- Al4NAs3 (#38), (001) plane strained biaxially by +1.5%: HSE06 (remark: doubtful) theoretical minimum direct band gap 0.238 eV
- Cs2PbClI4Br (#107): r2SCAN (remark: doubtful: the cell and its end members may not have kept one structure) ΔH_mix relative to Cs2PbClBr5 (I4mm) and Cs2PbClI5 (I4mm) 3.248 meV atom⁻¹
- BaLa2Ga3 (#123), at the lattice parameters of CaLa2Ga3: r2SCAN+SOC DOS near E_F (about ±0.2 eV) 0.679 states/eV per atom
- La2Cr2O3S2 (#139): PET-OMat-S (machine-learned potential) (remark: not the ground state) minimum optical phonon frequency ω_min at the Γ point (imaginary modes negative) -33.71 cm^-1
- omega-phase Ti, uniaxially strained by -1.5% along [0001]: SCAN DOS near E_F (about ±0.2 eV) 0.847 states/eV per atom, Fermi velocity averaged over the Fermi surface 2.187 10⁵ m/s, elastic strain energy 3.607 meV atom⁻¹, uniaxial stress σ (positive in tension) -3.867 GPa
- Sc2PBi (#194), 1 GPa: MACE-MPA-0 (machine-learned potential) (remark: without LO-TO splitting) highest optical phonon frequency at Γ 327 cm^-1
- MgCd2HgTe4 (#38): LDA volume 33.5 Å3/atom
- NaKSeS (#156): rMS-RPBEl hole effective mass m_h* harmonically averaged over directions 1.462 mₑ
- Cu2CdSiS2Te2 (#5), uniaxially strained by -1% along [001]: PBEsol volume 22.5 Å3/atom
- CaCdCu4O6 (#25), (100) plane strained biaxially by -1.5%: r2SCAN DOS near E_F (about ±0.4 eV) 0.282 states/eV per atom, elastic strain energy 1.921 meV atom⁻¹, average in-plane stress (σ_xx + σ_yy)/2 (tensile > 0) -1.734 GPa
- Sn4GeSi3 (#160), shear strain of +4.5% between the [1-100] and [0001] directions: GFN1-xTB (tight binding) elastic strain energy 2.622 meV atom⁻¹, shear stress component 0.642 GPa
- CsRbTe (#129), (001) plane strained biaxially by -1.5%: r2SCAN static dielectric constant 5.6